Computed values

amorphous oxide with a metal composition of In:Ga:Zn = 5:1:6, O atom (bonded to 2 In and 2 Zn; 3.36 Å from the defect) at an O vacancy holding one H (charge -1; as H on metal; the missing O was bonded to 2 In and 2 Zn; nearest metals Zn at 2.0 Å, Zn at 2.1 Å, In at 2.1 Å, In at 2.3 Å and In at 3.7 Å) | r2SCAN (remark: such values missed their lab check; a learned potential made the glass; metals trap two of the electrons, and in HSE06 such forms are almost never as stable as charge +1; includes a lasting rearrangement of the glass) | quadrupole coupling C_Q of ¹⁷O: 3.04 MHz | field-gradient asymmetry η: 0.13
the reaction SiH2I* → SiHI* + H* on Si-terminated TaSi2(10-12) | rev-vdW-DF2 (remark: not checked against measurements) | reaction energy (each species adsorbed separately): -0.34 eV